Calculated properties

crystal & system & functional & remark & mean F-Hf ICOHP for added F bonded to 2 Hf [eV] & mean F-Hf bond order (ICOBI) for added F bonded to 2 Hf \\
\hline
rearranged fluorinated m-HfO2(-111) with surface F, after HF adsorption to a coverage of 1.5 nm⁻² & cell area 1.31 nm² & r2SCAN+rVV10 & a rebuilt layer, which a real surface needn't reach; from a provisional projection & -4.52 & 0.44 \\